Computed values

LaZr4Ru3Sn [P4/nmm, No. 129]; PBEsol; formation energy: -0.60 eV per atom
Mg3Ga2Te4O18 [P321, No. 150]; r²SCAN; volume: 11.2 Å³ per atom
V16N17 [P-6m2, No. 187]; r²SCAN (remark: the magnetic order is undecided); net magnetic moment: 0.02 μB per atom
Ti2O3 [Immm]; r2SCAN+U; density: 4.23 g/cm³; energy above competing phases: -40 meV/atom [measured: Ti2O3 (hexagonal, R-3c): density = 4.6 g/cm³ (theoretical density)]